1. WMn2Pt in P4/mmm, tetragonal: PET-OMat-S (machine-learned potential) average volume per atom 14 Å^3/atom
2. Na2ScSbS4 in P2/m, monoclinic: PBEsol average volume per atom 21 Å^3/atom
3. Hf2SnS3Se3 in P3m1, trigonal, (0001) biaxial strain, ε = +3%: r²SCAN+D3(BJ) average volume per atom 25 Å^3/atom
4. Y2ZnNiB2N2 in P-4m2: PBEsol average volume per atom 12 Å^3/atom